Computed values

## HfO₂(001) (monoclinic, clean surface), C atom (in C4H10AlO; bonded to 3 H and C; one of 2 alike) of reacted AlMe2(OiPr) (split into C4H10AlO (on Hf and O) and CH3 (on Hf)), surface coverage 0.95 nm⁻²
r2SCAN ΔSCF on r2SCAN+rVV10 geometries results
remark: its lab check passed, but had no case like this; the surface is metastable, as it has a lower form; other products may be lower
C 1s core ionization energy (relative to the vacuum level of the surface with no adsorbate, calibrated using one experimental peak): 290.28 eV

## α-cristobalite SiO₂(101) surface with 4.9 single silanol groups per nm², band of the Si-O stretch of OH bonded to Si (mixed with the bend of OH bonded to Si; motion of the slab's own bonds; 7 modes per cell) at the reacting site before the step O-SiMe3* + Al2Me6 → O-Al2Me5* + SiMe4 (earlier: SiMe3(NMe2) binds at O-H and loses NMe2 as HNMe2), cell covering 1.6 square nanometres
DFT (PBEsol) results
remark: not checked against measurements
out-of-plane IR intensity per cell: 440 km/mol